Relaxed structures from a DFT study of the etch step Br2(g) → Br (on 1 O) + Br (on 1 Ti) (Br2 breaking its Br-Br bond) on bare tetragonal SrTiO3(001), TiO2-ended

They can include metastable forms and reference structures, such as a clean host or a free molecule. Learned potentials proposed many of the starting structures, and made any amorphous part.

A slab (Br2O64Sr16Ti24), relaxed in r2SCAN+rVV10 with the first 40 atoms held:
106
Lattice="11.0046 0 0 0 11.0046 0 0 0 25" pbc="T T F"
O 1.368 1.44 6.019
O 4.113 1.425 6.011
O 6.871 1.44 6.019
O 9.615 1.425 6.011
O 1.376 4.192 6.007
O 4.133 4.176 6
O 6.878 4.192 6.007
O 9.636 4.176 6
O 1.368 6.943 6.019
O 4.113 6.928 6.011
O 6.871 6.943 6.019
O 9.615 6.928 6.011
O 1.376 9.694 6.007
O 4.133 9.679 6
O 6.878 9.694 6.007
O 9.636 9.679 6
Ti 2.747 2.672 6.094
Ti 8.249 2.672 6.094
Ti 5.495 5.42 6.092
Ti 10.997 5.42 6.092
Ti 2.747 8.175 6.094
Ti 8.249 8.175 6.094
Ti 5.495 10.922 6.092
Ti 10.997 10.922 6.092
Sr -0.001 2.709 7.84
Sr 5.502 2.709 7.84
Sr 2.739 5.46 7.839
Sr 8.241 5.46 7.839
Sr -0.001 8.211 7.84
Sr 5.502 8.211 7.84
Sr 2.739 10.963 7.839
Sr 8.241 10.963 7.839
O 5.492 0.015 7.94
O 10.994 0.015 7.94
O 2.755 2.787 7.94
O 8.258 2.787 7.94
O 5.492 5.518 7.94
O 10.994 5.518 7.94
O 2.755 8.29 7.94
O 8.258 8.29 7.94
O 1.513 1.271 9.881
O 7.018 1.268 9.874
O 4.268 1.5 9.9
O 9.765 1.502 9.894
Ti 2.688 2.715 9.92
Ti 8.186 2.712 9.895
O 1.283 4.029 9.903
O 6.788 4.025 9.898
O 4.037 4.255 9.915
O 9.538 4.253 9.914
Ti 5.432 5.476 9.895
Ti 10.935 5.478 9.892
O 1.513 6.776 9.879
O 7.019 6.775 9.868
O 4.263 7.006 9.89
O 9.768 7.005 9.892
Ti 2.688 8.218 9.895
Ti 8.192 8.216 9.889
O 1.286 9.528 9.892
O 6.79 9.527 9.902
O 4.039 9.755 9.914
O 9.539 9.753 9.909
Ti 5.43 10.982 9.892
Ti 10.94 10.982 9.895
O 0.018 0.008 11.846
O 8.259 2.742 11.849
O 5.544 5.542 11.842
O 8.263 8.24 11.849
O 2.758 8.251 11.849
O 5.535 0.014 11.855
O 2.761 2.746 11.855
Sr 10.956 2.744 11.934
O 0.021 5.526 11.854
Sr 2.706 5.49 11.942
Sr 8.202 5.478 11.932
Sr 5.461 8.23 11.926
Sr 10.97 8.255 11.931
Sr 8.224 10.993 11.929
Sr 2.715 -0.001 11.964
Sr 5.449 2.743 11.961
O 1.397 1.405 13.75
Ti 8.16 2.74 13.7
Ti 2.619 2.768 13.747
O 4.174 4.152 13.712
Ti 5.41 5.498 13.693
Ti 10.913 5.503 13.694
Ti 2.662 8.245 13.699
Ti 8.194 8.214 13.69
Ti 5.489 10.924 13.693
Ti 10.914 10.999 13.695
O 4.182 1.364 13.768
O 6.922 1.391 13.794
O 9.668 1.371 13.773
O 1.416 4.148 13.788
O 6.927 4.136 13.769
O 9.682 4.14 13.763
O 1.412 6.898 13.785
O 4.169 6.88 13.773
O 6.925 6.905 13.793
O 9.663 6.887 13.784
O 1.437 9.645 13.778
O 4.193 9.627 13.766
O 6.936 9.649 13.773
O 9.683 9.632 13.761
Br 3.822 1.812 16.01
Br 3.218 2.493 18.231

A slab (Br2O64Sr16Ti24), relaxed in r2SCAN+rVV10 with the first 40 atoms held:
106
Lattice="11.0046 0 0 0 11.0046 0 0 0 25" pbc="T T F"
O 1.368 1.44 6.019
O 4.113 1.425 6.011
O 6.871 1.44 6.019
O 9.615 1.425 6.011
O 1.376 4.192 6.007
O 4.133 4.176 6
O 6.878 4.192 6.007
O 9.636 4.176 6
O 1.368 6.943 6.019
O 4.113 6.928 6.011
O 6.871 6.943 6.019
O 9.615 6.928 6.011
O 1.376 9.694 6.007
O 4.133 9.679 6
O 6.878 9.694 6.007
O 9.636 9.679 6
Ti 2.747 2.672 6.094
Ti 8.249 2.672 6.094
Ti 5.495 5.42 6.092
Ti 10.997 5.42 6.092
Ti 2.747 8.175 6.094
Ti 8.249 8.175 6.094
Ti 5.495 10.922 6.092
Ti 10.997 10.922 6.092
Sr -0.001 2.709 7.84
Sr 5.502 2.709 7.84
Sr 2.739 5.46 7.839
Sr 8.241 5.46 7.839
Sr -0.001 8.211 7.84
Sr 5.502 8.211 7.84
Sr 2.739 10.963 7.839
Sr 8.241 10.963 7.839
O 5.492 0.015 7.94
O 10.994 0.015 7.94
O 2.755 2.787 7.94
O 8.258 2.787 7.94
O 5.492 5.518 7.94
O 10.994 5.518 7.94
O 2.755 8.29 7.94
O 8.258 8.29 7.94
O 1.493 1.287 9.89
O 6.998 1.292 9.882
O 4.25 1.524 9.893
O 9.75 1.527 9.892
Ti 2.745 2.675 9.916
Ti 8.256 2.673 9.895
O 1.256 4.043 9.901
O 6.759 4.045 9.9
O 4.009 4.28 9.908
O 9.506 4.279 9.901
Ti 5.481 5.426 9.889
Ti 10.98 5.425 9.894
O 1.492 6.795 9.883
O 6.994 6.793 9.881
O 4.242 7.029 9.895
O 9.744 7.03 9.887
Ti 2.745 8.181 9.894
Ti 8.245 8.179 9.888
O 1.253 9.543 9.894
O 6.761 9.542 9.886
O 4.005 9.779 9.908
O 9.508 9.78 9.91
Ti 5.475 10.933 9.894
Ti 10.984 10.93 9.893
O 11.002 5.527 11.846
O 8.25 8.248 11.85
O 5.533 11 11.843
O 0.004 0.008 11.855
O 2.76 2.748 11.854
Sr 5.486 2.736 11.939
O 8.263 2.749 11.85
Sr 2.726 5.504 11.932
O 5.513 5.521 11.854
Sr 8.231 5.478 11.936
Sr 10.982 8.231 11.934
O 2.752 8.253 11.851
Sr 5.473 8.256 11.932
Sr 8.214 10.991 11.934
Sr 11.003 2.735 11.971
Sr 2.721 11.003 11.969
Ti 5.416 0.002 13.695
O 4.173 1.343 13.73
Ti 8.169 2.744 13.699
Ti 2.764 2.865 13.741
O 1.431 4.128 13.736
Ti 10.915 5.506 13.695
Ti 5.483 5.569 13.693
Ti 2.661 8.253 13.7
Ti 8.197 8.279 13.69
Ti 10.913 10.999 13.697
O 1.388 1.342 13.758
O 9.653 1.336 13.788
O 6.919 1.369 13.774
O 4.17 4.093 13.777
O 6.923 4.112 13.772
O 9.69 4.106 13.769
O 4.162 6.842 13.783
O 9.655 6.849 13.782
O 1.414 6.874 13.775
O 6.903 6.856 13.781
O 1.417 9.61 13.784
O 4.181 9.609 13.763
O 6.933 9.605 13.782
O 9.668 9.588 13.764
Br 1.797 1.671 16.004
Br 2.441 2.246 18.247

A slab (Br2O64Sr16Ti24), relaxed in r2SCAN+rVV10 with the first 40 atoms held:
106
Lattice="11.0046 0 0 0 11.0046 0 0 0 25" pbc="T T F"
O 1.368 1.44 6.019
O 4.113 1.425 6.011
O 6.871 1.44 6.019
O 9.615 1.425 6.011
O 1.376 4.192 6.007
O 4.133 4.176 6
O 6.878 4.192 6.007
O 9.636 4.176 6
O 1.368 6.943 6.019
O 4.113 6.928 6.011
O 6.871 6.943 6.019
O 9.615 6.928 6.011
O 1.376 9.694 6.007
O 4.133 9.679 6
O 6.878 9.694 6.007
O 9.636 9.679 6
Ti 2.747 2.672 6.094
Ti 8.249 2.672 6.094
Ti 5.495 5.42 6.092
Ti 10.997 5.42 6.092
Ti 2.747 8.175 6.094
Ti 8.249 8.175 6.094
Ti 5.495 10.922 6.092
Ti 10.997 10.922 6.092
Sr -0.001 2.709 7.84
Sr 5.502 2.709 7.84
Sr 2.739 5.46 7.839
Sr 8.241 5.46 7.839
Sr -0.001 8.211 7.84
Sr 5.502 8.211 7.84
Sr 2.739 10.963 7.839
Sr 8.241 10.963 7.839
O 5.492 0.015 7.94
O 10.994 0.015 7.94
O 2.755 2.787 7.94
O 8.258 2.787 7.94
O 5.492 5.518 7.94
O 10.994 5.518 7.94
O 2.755 8.29 7.94
O 8.258 8.29 7.94
O 1.494 1.287 9.885
O 6.999 1.291 9.884
O 4.248 1.526 9.892
O 9.749 1.531 9.893
Ti 2.749 2.668 9.919
Ti 8.254 2.672 9.895
O 1.251 4.043 9.904
O 6.758 4.043 9.901
O 4.006 4.281 9.913
O 9.503 4.284 9.902
Ti 5.476 5.423 9.894
Ti 10.982 5.419 9.893
O 1.491 6.793 9.884
O 6.998 6.797 9.874
O 4.245 7.032 9.883
O 9.747 7.034 9.892
Ti 2.745 8.167 9.894
Ti 8.251 8.173 9.888
O 1.256 9.544 9.899
O 6.758 9.547 9.9
O 4.008 9.781 9.909
O 9.506 9.784 9.902
Ti 5.479 10.925 9.89
Ti 10.984 10.929 9.894
O 11.003 0.013 11.849
O 5.528 5.552 11.843
O 8.254 8.263 11.849
O 5.513 0.027 11.854
Sr 5.487 2.724 11.939
O 2.755 2.752 11.856
O 8.262 2.759 11.851
Sr 8.21 5.469 11.93
O 11.001 5.531 11.853
Sr 5.476 8.215 11.936
Sr 10.983 8.239 11.936
O 2.757 8.256 11.85
Sr 2.724 10.958 11.937
Sr 8.235 10.985 11.934
Sr 11.003 2.726 11.973
Sr 2.721 5.459 11.963
Ti 2.764 2.62 13.745
Ti 8.171 2.742 13.699
O 4.187 4.139 13.714
O 1.395 4.171 13.743
Ti 5.417 5.486 13.693
Ti 10.911 5.494 13.695
Ti 2.664 8.232 13.701
Ti 8.201 8.208 13.69
Ti 5.489 10.925 13.692
Ti 10.918 10.988 13.699
O 1.418 1.385 13.752
O 4.153 1.391 13.792
O 6.909 1.405 13.782
O 9.671 1.379 13.782
O 6.928 4.147 13.765
O 9.666 4.149 13.779
O 1.399 6.908 13.785
O 4.16 6.878 13.781
O 6.916 6.916 13.788
O 9.648 6.901 13.778
O 1.429 9.644 13.77
O 4.183 9.646 13.769
O 9.674 9.638 13.773
O 6.92 9.665 13.77
Br 1.783 3.871 15.993
Br 2.372 3.343 18.263
